{"compound": "NaLu3Si2O9", "space_group": "P21/c, no. 14", "method": "r²SCAN", "cell volume per atom [Å³ per atom]": 13}
{"compound": "Ti2B2N", "space_group": "R-3m, no. 166", "method": "r²SCAN", "cell volume per atom [Å³ per atom]": 9}
{"compound": "LiSrCuSiS4", "space_group": "P1", "method": "r²SCAN", "cell volume per atom [Å³ per atom]": 21}
{"compound": "Sn3W2O9", "space_group": "P63/m, no. 176", "method": "r²SCAN", "cell volume per atom [Å³ per atom]": 20}